Calculated properties

Crystal & Symmetry & System & Method & Result \\
\hline
Ti4GeC2P & No. 187 & +1% axial strain in the [11-20] direction & MS-B86bl & density of electronic states g(E) within roughly 0.2 eV on either side of the Fermi level 0.377 states/eV per atom \\
Cu3SrO4 & No. 65 & - & WC & density of electronic states g(E) within roughly 0.2 eV on either side of the Fermi level 0.384 states/eV per atom; maximum atom-resolved spin moment 0.025 μ_B \\
Ru2ScKO6 & No. 123 & - & LDA (VWN) & density of electronic states g(E) within roughly 0.2 eV on either side of the Fermi level 0.552 states/eV per atom \\
CdRuNi2C & P4/mmm & - & MN15-L & density of electronic states g(E) within roughly 0.2 eV on either side of the Fermi level 0.333 states/eV per atom \\